clean Au(111) single-crystal surface, ordered monolayer of the phosphonic acid C8H19O3P (R-PO(OH)2 → RPO3* + H2, R = octyl), surface density 3.43 molecules per nm², 1 in each cell by rev-vdW-DF2 (remark: this kind of calculation missed its lab check; such changes were mostly too negative; without the herringbone reconstruction) => change in work function after coating (Δφ) -0.09 eV
clean Cu(100) single-crystal surface, ordered monolayer of the phosphonic acid C8H19O3P (R-PO(OH)2 → RPO3H* + ½ H2, R = octyl), surface density 5.26 molecules per nm², 2 in each cell by optB88-vdW on rev-vdW-DF2 geometries (remark: this kind of calculation missed its lab check; such changes were mostly too negative; noisy by about 0.05 eV; a proton has passed between the heads, so the equation gives their average form) => change in work function after coating (Δφ) -0.83 eV
(101) surface of α-cristobalite SiO₂ with a single-silanol density of 4.9 nm⁻², ordered monolayer of the silanetriol C8H20O3Si (O-H* + R-Si(OH)3 → O-Si(OH)2R* + H2O, R = octyl), surface density 2.45 molecules per nm², 1 in each cell by rev-vdW-DF2 (remark: this kind of calculation missed its lab check; such changes were mostly too negative; the silanes aren't cross-linked) => ΔΦ (vacuum level shift, no band bending) -0.03 eV
bare monoclinic HfO2(-111), ordered monolayer of the carboxylic acid C7H6O2 (R-COOH → RCOO* + H*, R = phenyl, H* on a surface anion), 4.58 molecules per nm², 2 per cell by r2SCAN+rVV10 on rev-vdW-DF2 geometries (remark: this kind of calculation missed its lab check; such changes were mostly too negative) => ΔΦ (vacuum level shift, no band bending) -2.05 eV
clean Co(0001) single-crystal surface, ordered monolayer of the amine C18H39N (R-NH2 → RNH2*, R = octadecyl), surface density 4.76 molecules per nm², 1 in each cell by r2SCAN+rVV10 on rev-vdW-DF2 geometries (remark: this kind of calculation missed its lab check; such changes were mostly too negative) => change in work function after coating (Δφ) -3.06 eV
bare TiN(100), ordered monolayer of the thiol C6H6S (R-SH → RS* + ½ H2, R = phenyl), 4.48 molecules per nm², 2 per cell by optB88-vdW on rev-vdW-DF2 geometries (remark: this kind of calculation missed its lab check; such changes were mostly too negative; noisy by about 0.05 eV) => change in work function after coating (Δφ) 0.62 eV
clean Cu₂O(111) surface, ordered monolayer of the alcohol C10H5F17O (R-OH → RO* + H*, R = 1H,1H,2H,2H-perfluorodecyl, H* on a surface anion), surface density 3.23 molecules per nm², 1 in each cell by BEEF-vdW on rev-vdW-DF2 geometries (remark: this kind of calculation missed its lab check; such changes were mostly too negative; a non-stoichiometric surface may be more stable; protons moved, so the layer isn't quite the equation's product; includes a rearrangement of the surface) => ΔΦ (vacuum level shift, no band bending) -0.47 eV
bare α-Al2O3(0001), ordered monolayer of the thiol C11H24OS (R-SH → RS* + H*, R = 11-hydroxyundecyl, H* on a surface anion), 2.56 molecules per nm², 1 per cell by rev-vdW-DF2 (remark: this kind of calculation missed its lab check; such changes were mostly too negative) => ΔΦ (vacuum level shift, no band bending) 0.48 eV
adsorbate-free anatase TiO₂(101), ordered monolayer of the phosphonic acid C11H25O3P (R-PO(OH)2 → RPO3H* + H*, R = undecyl, H* on a surface anion), surface density 3.45 molecules per nm², 2 in each cell by r2SCAN+rVV10 on rev-vdW-DF2 geometries (remark: this kind of calculation missed its lab check; such changes were mostly too negative) => ΔΦ (vacuum level shift, no band bending) -1.31 eV
bare Ru(0001), ordered monolayer of the carboxylic acid C12H24O2 (R-COOH → RCOO* + ½ H2, R = undecyl), 3.97 molecules per nm², 1 per cell by optB88-vdW on rev-vdW-DF2 geometries (remark: this kind of calculation missed its lab check; such changes were mostly too negative; noisy by about 0.05 eV) => change in work function after coating (Δφ) -1.46 eV
ZrO₂(1̄11) (monoclinic, clean surface), ordered monolayer of the alcohol C12H26O (R-OH → RO* + H*, R = dodecyl, H* on a surface anion), surface density 4.51 molecules per nm², 2 in each cell by r2SCAN+rVV10 on rev-vdW-DF2 geometries (remark: this kind of calculation missed its lab check; such changes were mostly too negative; protons moved, so the layer isn't quite the equation's product) => ΔΦ (vacuum level shift, no band bending) -1.43 eV
clean Mo(110) single-crystal surface, ordered monolayer of the thiol C4H10S (R-SH → RS* + ½ H2, R = butyl), surface density 4.09 molecules per nm², 2 in each cell by BEEF-vdW on rev-vdW-DF2 geometries (remark: this kind of calculation missed its lab check; such changes were mostly too negative) => change in work function after coating (Δφ) -1.78 eV
clean W(110) single-crystal surface, ordered monolayer of the carboxylic acid C13H10O2 (R-COOH → RCOO* + ½ H2, R = biphenyl-4-yl), surface density 3.54 molecules per nm², 1 in each cell by optB88-vdW on rev-vdW-DF2 geometries (remark: this kind of calculation missed its lab check; such changes were mostly too negative; noisy by about 0.05 eV; a carboxylate has bent over, and binds through its carbon too) => change in work function after coating (Δφ) -0.96 eV
clean Ag(111) single-crystal surface, ordered monolayer of the thiol C6H5F9S (R-SH → RS* + ½ H2, R = 1H,1H,2H,2H-perfluorohexyl), surface density 2.32 molecules per nm², 1 in each cell by optB88-vdW on rev-vdW-DF2 geometries (remark: this kind of calculation missed its lab check; without the metal adatoms that real thiolates bind; such changes were mostly too negative; noisy by about 0.05 eV) => change in work function after coating (Δφ) 0.26 eV
H/Si(100)-(2×1) (1 H on each dimer atom), ordered monolayer of the alkene C6H12 (Si-H* + R-CH=CH2 → Si-CH2CH2R*, R = butyl), surface density 3.38 molecules per nm², 2 in each cell by rev-vdW-DF2 (remark: this kind of calculation missed its lab check; such changes were mostly too negative) => ΔΦ (vacuum level shift, no band bending) -0.70 eV
bare Rh(111), ordered monolayer of the thiol C8H18S (R-SH → RS* + ½ H2, R = octyl), 4.02 molecules per nm², 1 per cell by r2SCAN+rVV10 on rev-vdW-DF2 geometries (remark: this kind of calculation missed its lab check; such changes were mostly too negative) => change in work function after coating (Δφ) -1.57 eV
bare rutile SnO2(110), ordered monolayer of the thiol C8H18S (R-SH → RS* + H*, R = octyl, H* on a surface anion), surface density 2.33 molecules per nm², 1 in each cell by r2SCAN+rVV10 on rev-vdW-DF2 geometries (remark: this kind of calculation missed its lab check; sensitive to the slab's thickness; such changes were mostly too negative) => ΔΦ (vacuum level shift, no band bending) -1.34 eV